Computed values

crystal & system & functional & remark & result \\
\hline
surface reaction RhCl$_2$_ads → RhCl_ads + Cl_ads on Rh(211) with 5.6 × 10¹⁴ cm⁻² of preadsorbed CO & supercell area of 1.07 nm² & RPBE//rev-vdW-DF2 & this method puts whole depositions too far uphill & reaction energy with each species adsorbed separately 0.14 eV \\
NH$_2$* dissociation to NH* + H* at the (111) surface of molybdenum & - & optB88-vdW//rev-vdW-DF2 & not checked against measurements & reaction energy with each species adsorbed separately -0.22 eV \\
the reaction cyclo[C(CHCH)CCCHCH]* + O* → cyclo[C(CHC)CCCHCH]* + OH* on Ru(10-15) & - & r2SCAN+rVV10//rev-vdW-DF2 & not checked against measurements & reaction energy with each species adsorbed separately 0.23 eV \\
amorphous SiO2 with 4.1 OH per nm² & reaction O-H* + HfCp(NMe2)3 → O-Hf(C5H5)(NMe2)2* + HNMe2 (HfCp(NMe2)3 = (cyclopentadienyl)tris(dimethylamido)hafnium) at a full inhibitor layer of 1,2,4-triazole (bound by triazole + OH* → C2H2N3* + H2O; 3.4 per nm²), less one molecule per cell,, 1.45 nm² cell & HSE06-D3(BJ)//r2SCAN+rVV10 & not checked against measurements; one patch of a glass that a learned potential made; the slab has a lower form & adsorbed-product state energy with respect to the isolated reactants -1.65 eV; net reaction energy with reactants and products at infinite separation -0.80 eV \\